Within HSE06, the (10-10) surface of CaY$_3$ (P6$_3$/mmc, No. 194) (12.6 Å thick film) is found to have a computed band gap of 0.0 eV.